- tetragonal Ga$_{2}$MgTe$_{4}$ (I422), pressurized to 6 GPa: PBEsol calculated E$_{gap}$ 0.00 eV
- monoclinic Nb$_{2}$GaAlO$_{8}$ (Cm), under uniaxial strain of +0.5% in the [001] direction: GW (G₀W₀@r2SCAN) calculated E$_{gap}$ 5.49 eV